DFT results

According to ωB97M-V//ωB97X-D3(BJ), the gas-phase protolysis MgCp2 + HCOOH → Mg(HCOO)Cp + CpH has a Eckart tunneling factor at the highest transition state (100 °C) of 1, a Eckart tunneling factor at the highest transition state (200 °C) of 1, a Eckart tunneling factor at the highest transition state (300 °C) of 1 and a Eckart tunneling factor at the highest transition state (400 °C) of 1.
According to ωB97M-V//ωB97X-D3(BJ), GaF3 + PH3 → Ga(PH2)F2 + HF (gas-phase protonolysis) has a Eckart tunneling factor at the highest transition state (100 °C) of 2.3, a Eckart tunneling factor at the highest transition state (200 °C) of 1.7, a Eckart tunneling factor at the highest transition state (300 °C) of 1.4 and a Eckart tunneling factor at the highest transition state (400 °C) of 1.3.
At the ωB97M-V//ωB97X-D3(BJ) level, Ti(OH)2I2 + H2O → Ti(OH)3I + HI (gas-phase protonolysis) shows a Eckart tunneling factor at the highest transition state (100 °C) of 1.5, a Eckart tunneling factor at the highest transition state (200 °C) of 1.3, a Eckart tunneling factor at the highest transition state (300 °C) of 1.2 and a Eckart tunneling factor at the highest transition state (400 °C) of 1.1.
According to ωB97M-V//ωB97X-D3(BJ), the gas-phase protolysis Rh(hfac)(CO)2 + (CH3)2NNH2 → Rh(CH3N(CH3)NH)(CO)2 + Hhfac (Hhfac: hexafluoroacetylacetone (enol), hfac: hexafluoroacetylacetonate) has a Eckart tunneling factor at the highest transition state (100 °C) of 1, a Eckart tunneling factor at the highest transition state (200 °C) of 1, a Eckart tunneling factor at the highest transition state (300 °C) of 1 and a Eckart tunneling factor at the highest transition state (400 °C) of 1.
At the ωB97M-V//ωB97X-D3(BJ) level, the homogeneous gas reaction in which WHF5 and SiH4 swap ligands to yield WH2F4 and SiH3F shows a Eckart tunneling factor at the highest transition state (100 °C) of 1, a Eckart tunneling factor at the highest transition state (200 °C) of 1, a Eckart tunneling factor at the highest transition state (300 °C) of 1 and a Eckart tunneling factor at the highest transition state (400 °C) of 1.
According to ωB97M-V//ωB97X-D3(BJ), the gas-phase protolysis HfI4 + (CH3)2NNH2 → Hf(CH3N(CH3)NH)I3 + HI has a Eckart tunneling factor at the highest transition state (100 °C) of 1, a Eckart tunneling factor at the highest transition state (200 °C) of 1, a Eckart tunneling factor at the highest transition state (300 °C) of 1 and a Eckart tunneling factor at the highest transition state (400 °C) of 1.
According to ωB97M-V//ωB97X-D3(BJ), TaI5 + CH3SH → Ta(CH3S)I4 + HI (gas-phase protonolysis) has a Eckart tunneling factor at the highest transition state (100 °C) of 1.2, a Eckart tunneling factor at the highest transition state (200 °C) of 1.1, a Eckart tunneling factor at the highest transition state (300 °C) of 1.1 and a Eckart tunneling factor at the highest transition state (400 °C) of 1.1.
At the ωB97M-V//ωB97X-D3(BJ) (ωB97X-V for some structures) level, the homogeneous gas reaction in which WH2(O)Cl2 and SiH4 swap ligands to yield WH3(O)Cl and SiH3Cl shows a Eckart tunneling factor at the highest transition state (100 °C) of 1.1, a Eckart tunneling factor at the highest transition state (200 °C) of 1, a Eckart tunneling factor at the highest transition state (300 °C) of 1 and a Eckart tunneling factor at the highest transition state (400 °C) of 1.
According to ωB97M-V//ωB97X-D3(BJ), the gas-phase abstraction NbH3Cp2 + NH2 → NbH2Cp2 + NH3 has a Eckart tunneling factor at the highest transition state (100 °C) of 1, a Eckart tunneling factor at the highest transition state (200 °C) of 1, a Eckart tunneling factor at the highest transition state (300 °C) of 1 and a Eckart tunneling factor at the highest transition state (400 °C) of 1.
According to ωB97M-V//ωB97X-D3(BJ), GeCl2F2 + HF → GeClF3 + HCl (gas-phase protonolysis) has a Eckart tunneling factor at the highest transition state (100 °C) of 1.2, a Eckart tunneling factor at the highest transition state (200 °C) of 1.1, a Eckart tunneling factor at the highest transition state (300 °C) of 1.1 and a Eckart tunneling factor at the highest transition state (400 °C) of 1.1.
At the ωB97M-V//ωB97X-D3(BJ) level, the gas-phase protolysis Sn(CH3)4 + CH3CH2OH → Sn(CH3CH2O)(CH3)3 + CH4 shows a Eckart tunneling factor at the highest transition state (100 °C) of 3.1, a Eckart tunneling factor at the highest transition state (200 °C) of 1.9, a Eckart tunneling factor at the highest transition state (300 °C) of 1.5 and a Eckart tunneling factor at the highest transition state (400 °C) of 1.4.
According to ωB97M-V//ωB97X-D3(BJ) (ωB97X-V for some structures), the gas-phase oxidative addition Ru(PhEt) + HF → RuH(PhEt)F (PhEt: ethylbenzene) has a Eckart tunneling factor at the highest transition state (100 °C, triplet path) of 2.1, a Eckart tunneling factor at the highest transition state (200 °C, triplet path) of 1.5, a Eckart tunneling factor at the highest transition state (300 °C, triplet path) of 1.3 and a Eckart tunneling factor at the highest transition state (400 °C, triplet path) of 1.2.